First-principles data

r²SCAN run on SnIr2LaSb (space group P4/nmm) finished: shear modulus μ = 43.9 GPa, E = 119 GPa, transverse contraction ratio = 0.36, density = 11.7 g/cc, B = 141 GPa, Ranganathan–Ostoja-Starzewski anisotropy index = 0.23
r²SCAN run on In4Pd5Sr2 (space group Fmmm) finished: shear modulus μ = 25.9 GPa, E = 69.9 GPa, transverse contraction ratio = 0.35, density = 7.74 g/cc, B = 73.1 GPa, Ranganathan–Ostoja-Starzewski anisotropy index = 0.69
r2SCAN+U+rVV10 run on MoCoTeO6 (space group P2_12_12) finished: shear modulus μ = 35.6 GPa, E = 91.6 GPa, transverse contraction ratio = 0.29, density = 5.44 g/cc, B = 64.2 GPa, Ranganathan–Ostoja-Starzewski anisotropy index = 1.3
r²SCAN run on Ga6Fe6Lu (space group Immm) finished: shear modulus μ = 72.6 GPa, E = 184 GPa, transverse contraction ratio = 0.27, density = 8.46 g/cc, B = 131 GPa, Ranganathan–Ostoja-Starzewski anisotropy index = 0.41
r²SCAN run on FeV2 (space group P-3m1) finished: shear modulus μ = 79.9 GPa, E = 195 GPa, transverse contraction ratio = 0.22, density = 6.85 g/cc, B = 116 GPa, Ranganathan–Ostoja-Starzewski anisotropy index = 0.06
r2SCAN+rVV10 run on silver antimony diselenide (space group C2/c) finished: shear modulus μ = 11.3 GPa, E = 29.6 GPa, transverse contraction ratio = 0.31, density = 6.36 g/cc, B = 22.2 GPa, Ranganathan–Ostoja-Starzewski anisotropy index = 2.3; vs experimental value: AgSbSe2 (cubic, Fm-3m): density = 6.64 g/cm³
r2SCAN+rVV10 run on La2BaTe4 (space group Pnma) finished: shear modulus μ = 19.8 GPa, E = 50.7 GPa, transverse contraction ratio = 0.28, density = 5.85 g/cc, B = 38.5 GPa, Ranganathan–Ostoja-Starzewski anisotropy index = 0.17
r²SCAN run on Ga2Zn6Mn (space group C2/m) finished: shear modulus μ = 27.7 GPa, E = 74.7 GPa, transverse contraction ratio = 0.35, density = 7.42 g/cc, B = 82.4 GPa, Ranganathan–Ostoja-Starzewski anisotropy index = 1.2
r²SCAN run on Chevrel phase Mo6TmSe8 finished: shear modulus μ = 38.5 GPa, E = 99.9 GPa, transverse contraction ratio = 0.30, density = 7.47 g/cc, B = 77.9 GPa, Ranganathan–Ostoja-Starzewski anisotropy index = 1.4
r²SCAN run on Pd3Ag2Zn (space group Cmmm) finished: shear modulus μ = 38.2 GPa, E = 105 GPa, transverse contraction ratio = 0.38, density = 10.8 g/cc, B = 142 GPa, Ranganathan–Ostoja-Starzewski anisotropy index = 6.0
r²SCAN run on Ag3In2SbSe6 (space group P-3m1) finished: shear modulus μ = 21.1 GPa, E = 57.0 GPa, transverse contraction ratio = 0.35, density = 6.94 g/cc, B = 62.0 GPa, Ranganathan–Ostoja-Starzewski anisotropy index = 1.0
r²SCAN run on Al3La4Si (space group Pmm2) finished: shear modulus μ = 27.0 GPa, E = 68.5 GPa, transverse contraction ratio = 0.27, density = 4.79 g/cc, B = 49.0 GPa, Ranganathan–Ostoja-Starzewski anisotropy index = 0.95
r²SCAN run on Al12Ir7Ca2 (space group P-6) finished: shear modulus μ = 48.6 GPa, E = 131 GPa, transverse contraction ratio = 0.35, density = 8.50 g/cc, B = 142 GPa, Ranganathan–Ostoja-Starzewski anisotropy index = 0.76
r²SCAN run on Au4YLa3 (space group P4/mmm) finished: shear modulus μ = 21.9 GPa, E = 59.9 GPa, transverse contraction ratio = 0.37, density = 10.4 g/cc, B = 76.6 GPa, Ranganathan–Ostoja-Starzewski anisotropy index = 0.05
r²SCAN run on HgTeO3 (space group P-1) finished: shear modulus μ = 16.6 GPa, E = 42.4 GPa, transverse contraction ratio = 0.28, density = 7.86 g/cc, B = 31.0 GPa, Ranganathan–Ostoja-Starzewski anisotropy index = 1.5; vs experimental value: HgTeO3 (phase not stated): density = 7.66 g/cm³
r²SCAN run on Nb3Se5 (space group P1) finished: shear modulus μ = 52.0 GPa, E = 127 GPa, transverse contraction ratio = 0.22, density = 6.67 g/cc, B = 73.5 GPa, Ranganathan–Ostoja-Starzewski anisotropy index = 0.23
r2SCAN+rVV10 run on Sn2La5NTe (space group P4/mmm) finished: shear modulus μ = 26.3 GPa, E = 69.1 GPa, transverse contraction ratio = 0.31, density = 6.33 g/cc, B = 61.8 GPa, Ranganathan–Ostoja-Starzewski anisotropy index = 0.74
r²SCAN run on Cr2P3 (space group C2/m) finished: shear modulus μ = 84.1 GPa, E = 195 GPa, transverse contraction ratio = 0.16, density = 4.49 g/cc, B = 95.5 GPa, Ranganathan–Ostoja-Starzewski anisotropy index = 0.73
r²SCAN run on Co2CeSi2 (space group I4/mmm) finished: shear modulus μ = 75.8 GPa, E = 190 GPa, transverse contraction ratio = 0.25, density = 6.84 g/cc, B = 129 GPa, Ranganathan–Ostoja-Starzewski anisotropy index = 0.49
r²SCAN run on Cu2Ge(PO4)2(OH)2·4H2O (space group P21/c) finished: shear modulus μ = 28.1 GPa, E = 67.4 GPa, transverse contraction ratio = 0.20, density = 3.09 g/cc, B = 33.5 GPa, Ranganathan–Ostoja-Starzewski anisotropy index = 1.5
r2SCAN+rVV10 run on BiInAu2Ba (space group I-4m2) finished: shear modulus μ = 17.7 GPa, E = 48.4 GPa, transverse contraction ratio = 0.37, density = 10.4 g/cc, B = 62.4 GPa, Ranganathan–Ostoja-Starzewski anisotropy index = 1.0
r²SCAN run on AuCu4Zr (space group F-43m) finished: shear modulus μ = 74.3 GPa, E = 194 GPa, transverse contraction ratio = 0.31, density = 10.9 g/cc, B = 167 GPa, Ranganathan–Ostoja-Starzewski anisotropy index = 0.04
r²SCAN run on WMo2Al (space group P42/mmc) finished: shear modulus μ = 138 GPa, E = 348 GPa, transverse contraction ratio = 0.26, density = 11 g/cc, B = 247 GPa, Ranganathan–Ostoja-Starzewski anisotropy index = 0.21
r²SCAN run on RhTaO4 (space group Cmmm) finished: shear modulus μ = 86.3 GPa, E = 232 GPa, transverse contraction ratio = 0.35, density = 8.63 g/cc, B = 249 GPa, Ranganathan–Ostoja-Starzewski anisotropy index = 7.3
r2SCAN+rVV10 run on C16H24Cl2N2O4 (space group P-1) finished: shear modulus μ = 9.6 GPa, E = 24.5 GPa, transverse contraction ratio = 0.27, density = 1.57 g/cc, B = 16.8 GPa, Ranganathan–Ostoja-Starzewski anisotropy index = 2.0
r2SCAN+rVV10 run on HgGeS (space group Pmmn) finished: shear modulus μ = 9.4 GPa, E = 25.0 GPa, transverse contraction ratio = 0.34, density = 7.11 g/cc, B = 23.4 GPa, Ranganathan–Ostoja-Starzewski anisotropy index = 14
r²SCAN run on Ti2Se (space group Pnma) finished: shear modulus μ = 75.4 GPa, E = 191 GPa, transverse contraction ratio = 0.27, density = 5.96 g/cc, B = 136 GPa, Ranganathan–Ostoja-Starzewski anisotropy index = 0.17
r2SCAN+rVV10 run on NaMn(SCN)3·3H2O (space group P-3) finished: shear modulus μ = 8.5 GPa, E = 22.3 GPa, transverse contraction ratio = 0.31, density = 1.93 g/cc, B = 19.0 GPa, Ranganathan–Ostoja-Starzewski anisotropy index = 1.1
r²SCAN run on Y5NiAu4 (space group P4/mmm) finished: shear modulus μ = 32.8 GPa, E = 88.0 GPa, transverse contraction ratio = 0.34, density = 9.62 g/cc, B = 93.6 GPa, Ranganathan–Ostoja-Starzewski anisotropy index = 0.02
r²SCAN run on magnesium aluminum oxide (space group R3m) finished: shear modulus μ = 110 GPa, E = 279 GPa, transverse contraction ratio = 0.27, density = 3.58 g/cc, B = 200 GPa, Ranganathan–Ostoja-Starzewski anisotropy index = 0.90; vs experimental value: MgAl2O4 (Fd-3m): shear modulus = 108 GPa; MgAl2O4 (cubic, Fd-3m): density = 3.59 g/cm³ (theoretical density); MgAl2O4 (spinel, Fd-3m): Young's modulus = 238 GPa (ceramic, 5% porosity), Poisson's ratio = 0.26 (ceramic, Raytran spinel), bulk modulus = 203.1 GPa (isotropic polycrystalline average)
r2SCAN+U run on Ga3FeLa4O12 (space group P-1) finished: shear modulus μ = 87.8 GPa, E = 226 GPa, transverse contraction ratio = 0.29, density = 7.04 g/cc, B = 177 GPa, Ranganathan–Ostoja-Starzewski anisotropy index = 0.12
r2SCAN+U run on VSb4O12 (space group P1) finished: shear modulus μ = 78.4 GPa, E = 194 GPa, transverse contraction ratio = 0.24, density = 5.94 g/cc, B = 120 GPa, Ranganathan–Ostoja-Starzewski anisotropy index = 0.83